transition-state theory on rev-vdW-DF2//r2SCAN+rVV10 predicts that the reaction Mo(CO)6 → Mo(CO)5* + CO* at a full inhibitor layer of benzenethiol (bound by PhSH → C6H5* + S* + ½ H2; 2.0 per nm²) on bare W(110) (1.48 nm² cell, gas at 10 Pa) (remark: not checked against measurements; with estimated vibrations) has a log10[k(250 °C)/s⁻¹] for the adsorbed precursor state reacting of 1.5.

transition-state theory on rev-vdW-DF2//r2SCAN+rVV10 gives the reaction [C6H4N3]* + HfCp(NMe2)3 → NMe2* + [C6H4N3]Hf(C5H5)(NMe2)2 (HfCp(NMe2)3 = (cyclopentadienyl)tris(dimethylamido)hafnium) at a full inhibitor layer of benzotriazole (bound by benzotriazole + OH* → C6H4N3* + H2O; 2.1 per nm²), less one molecule per cell, on amorphous SiO2 surface with an OH density of 4.1 nm⁻² (surface cell area 1.45 nm², p = 10 Pa) (remark: not checked against measurements; an unconfirmed saddle; one patch of a glass that a learned potential made; the reference layer relaxed to a lower form; the slab has a lower form; with estimated vibrations) a log10[k(250 °C)/s⁻¹] for the adsorbed precursor state reacting of 1.1.

transition-state theory on rev-vdW-DF2//r2SCAN+rVV10 predicts that the reaction [C7H5O2]* + MoO2Cl2 → Cl* + [C7H5O2]MoO2Cl at a full inhibitor layer of benzoic acid (bound by PhCOOH + NH2* → C7H5O2* + NH3; 4.3 per nm²), less one molecule per cell, on a-Si3N4 with an areal density of 4.3 per nm² for NH2 and 4.3 per nm² for NH (surface cell area 1.16 nm², p = 10 Pa) (remark: not checked against measurements; from a constrained structure, not a true saddle; its edge-sharing tetrahedra may be unusually reactive; one patch of a glass that a learned potential made; the slab has a lower form; the true top may be higher; with estimated vibrations) has a log10[k(400 °C)/s⁻¹] for the adsorbed precursor state reacting of 1.4.

transition-state theory on optB88-vdW//r2SCAN+rVV10 gives the reaction [CHO2]* + HfCp(NMe2)3 → NMe2* + [CHO2]Hf(C5H5)(NMe2)2* (HfCp(NMe2)3 = (cyclopentadienyl)tris(dimethylamido)hafnium) at a full inhibitor layer of HCOOH (bound by HCOOH → CHO2* + ½ H2; 6.7 per nm²), less one molecule per cell, on pristine Cu(111) (surface cell area 1.48 nm², p = 10 Pa) (remark: not checked against measurements; an unconfirmed saddle; with estimated vibrations) a log10[k(250 °C)/s⁻¹] for the adsorbed precursor state reacting of 7.7.

transition-state theory on rev-vdW-DF2//r2SCAN+rVV10 predicts that the reaction [C6H17N2Si]* + Ta(NMe2)5 → NMe2* + [C6H17N2Si]Ta(NMe2)4* (Ta(NMe2)5 = pentakis(dimethylamido)tantalum) at a full inhibitor layer of bis(dimethylamino)dimethylsilane (bound by SiMe2(NMe2)2 → SiC6H17N2* + ½ H2; 1.9 per nm²), less one molecule per cell, on pristine Ru(0001) (surface cell area 1.57 nm², p = 10 Pa) (remark: not checked against measurements; a structure isn't fully relaxed; from a constrained structure, not a true saddle; with estimated vibrations) has a log10[k(250 °C)/s⁻¹] for the adsorbed precursor state reacting of -20.1.

transition-state theory on HSE06-D3(BJ)//r2SCAN+rVV10 gives the reaction O-H* + Mo(MeCp)(CO)2(NO) → O-Mo(CO)2(NO)* + MeCpH (Mo(MeCp)(CO)2(NO) = dicarbonyl(methylcyclopentadienyl)(nitrosyl)molybdenum) at a full inhibitor layer of aniline (bound by aniline + OH* → C6H6N* + H2O; 4.5 per nm²) on amorphous Al2O3 with 7.2 OH per nm² (1.11 nm² cell, gas at 10 Pa) (remark: not checked against measurements; from a constrained structure, not a true saddle; one patch of a glass that a learned potential made; the slab has a lower form; with estimated vibrations) a log10[k(250 °C)/s⁻¹] for the adsorbed precursor state reacting of -62.2.

transition-state theory on ωB97M-V//r2SCAN+rVV10 gives the reaction Si-H* + HfI4 → Si-HfI3* + HI on Si(100)-(2×1):H with one H per dimer atom (surface cell area 1.18 nm², p = 10 Pa) (remark: r2SCAN+rVV10 missed its lab check on sticking probabilities; with estimated vibrations) a log10[k(250 °C)/s⁻¹] for the adsorbed precursor state reacting of -4.1.

transition-state theory on ωB97M-V//r2SCAN+rVV10 predicts that the reaction HfCl4 → HfCl3* + Cl* at a full inhibitor layer of 3-hexyne (bound by hexyne + H* → C6H11*; 2.5 per nm²) on amorphous HfO2 surface with an OH density of 6.7 nm⁻² (surface cell area 1.19 nm², p = 10 Pa) (remark: not checked against measurements; a lower path may exist; from a constrained structure, not a true saddle; includes a rearrangement of the surface; one patch of a glass that a learned potential made; the top may be a constrained point on the way into the layer; with estimated vibrations) has a log10[k(250 °C)/s⁻¹] for the adsorbed precursor state reacting of -6.3.